DFT results

r²SCAN run on Ag7Au11In2 [R-3m, No. 166] finished: magnetization M = 0.00 μ_B/atom